First-principles data

[PBEsol+U] LiScO2 (space group R-3m) (remark: doubtful: the cell is unstable against strain in DFT): elastic constant C11 = 227.7 GPa, elastic constant C12 = 63.43 GPa, elastic constant C13 = 47.28 GPa, elastic constant C33 = 294.2 GPa, elastic constant C44 = -14.09 GPa
[PET-OMat-S (machine-learned potential)] CrCs2I6Na (space group No. 164): elastic constant C11 = -1.43 GPa, elastic constant C12 = -9.48 GPa, elastic constant C13 = -34.26 GPa, elastic constant C33 = -68.58 GPa, elastic constant C44 = -0.34 GPa